r²SCAN+D3(BJ) predicts that Sb8Te3 in No. 166 has a density of states within about 0.4 eV of the Fermi energy of 0.179 states/eV per atom.
HISS predicts that the As_Ge defect in GaGe2Bi in No. 122 (sublattice concentration 1/16) has a density of states within about 0.4 eV of the Fermi energy of 0.143 states/eV per atom.
rVV10 gives the La_U defect in Heusler UNi2In (sublattice concentration 1/8) a density of states within about 0.4 eV of the Fermi energy of 1.474 states/eV per atom, a spin polarization near the Fermi level of 35.99 %, a total spin magnetic moment of the cell of 8.77 μ_B and a max. atomic spin moment ms of 1.277 μ_B.
GGA-PBEsol predicts that Ag4ZnCdGe2Se6Te2 in Pm has a density of states within about 0.4 eV of the Fermi energy of 0.299 states/eV per atom and a mixing energy relative to Ag2ZnGeSe3Te and Ag2CdGeSe3Te in the Amm2 structure of 1.275 meV per atom.